According to SevenNet-l3i5 (machine-learned potential), YbPtSb [F4̄3m] has a shear modulus (Hill average) of 26.74 GPa, a Young's modulus (Hill average) of 72.40 GPa, an elastic constant C11 of 121.0 GPa, an elastic constant C12 of 63.43 GPa, an elastic constant C44 of 25.44 GPa and a Poisson's ratio (Hill average) of 0.354.
At the DFT-PBEsol level, CdHgSe₂ [P4̄m2] (1/1 superlattice) shows a shear modulus (Hill average) of 14.70 GPa, a Young's modulus (Hill average) of 40.29 GPa, a Poisson's ratio (Hill average) of 0.370, a longitudinal speed of sound in a polycrystal of 3.234 km/s, a transverse speed of sound in a polycrystal of 1.467 km/s and an elastic Debye temperature of 161.0 K.
According to SevenNet-l3i5 (machine-learned potential), Hf₃Zr₃Pt₄Ni₂ [Pm] (1/1 superlattice) has a shear modulus (Hill average) of 27.21 GPa, a Young's modulus (Hill average) of 76.94 GPa, a highest zone-centre vibration of the computed cell of 184.0 cm⁻¹, a Poisson's ratio (Hill average) of 0.414, a longitudinal speed of sound in a polycrystal of 3.789 km/s and a transverse speed of sound in a polycrystal of 1.452 km/s.
At the PET-OMAD-S (machine-learned potential) level, ZrCuGeP [P4/nmm] shows a shear modulus (Hill average) of 79.91 GPa, a Young's modulus (Hill average) of 199.5 GPa, an elastic constant C11 of 238.4 GPa, an elastic constant C12 of 98.99 GPa, an elastic constant C13 of 80.17 GPa and an elastic constant C33 of 200.8 GPa.
According to PET-MAD-S 1.6 (machine-learned potential), SrCaAgMg [P1̄] (2/2 superlattice) (remark: doubtful: it relaxed to a cell whose proportions differ from the given one's by over 8%) has a shear modulus (Hill average) of 10.38 GPa, a Young's modulus (Hill average) of 27.41 GPa, a Poisson's ratio (Hill average) of 0.321, a longitudinal speed of sound in a polycrystal of 3.455 km/s, a transverse speed of sound in a polycrystal of 1.776 km/s and an elastic Debye temperature of 185.0 K.
According to MACE-MPA-0 (machine-learned potential), SrMgCoGa2 [P4/mmm] has a shear modulus (Hill average) of 32.64 GPa, a Young's modulus (Hill average) of 81.72 GPa, an elastic constant C11 of 159.4 GPa, an elastic constant C12 of 9.58 GPa, an elastic constant C13 of 8.73 GPa and an elastic constant C33 of 124.6 GPa.
According to MACE-MPA-0 (machine-learned potential), WPt₂Pd₂ [C2/m] has a shear modulus (Hill average) of 99.36 GPa, a Young's modulus (Hill average) of 264.3 GPa, a Poisson's ratio (Hill average) of 0.330, a longitudinal speed of sound in a polycrystal of 4.795 km/s, a transverse speed of sound in a polycrystal of 2.416 km/s and an elastic Debye temperature of 324.5 K.
At the rigid-ion Morse (force field) level, MgZnO₂ [P3m1] (3/3 superlattice) shows a shear modulus (Hill average) of 34.38 GPa, a Young's modulus (Hill average) of 94.99 GPa, a Poisson's ratio (Hill average) of 0.381, a longitudinal speed of sound in a polycrystal of 6.485 km/s, a transverse speed of sound in a polycrystal of 2.839 km/s and an elastic Debye temperature of 418.7 K.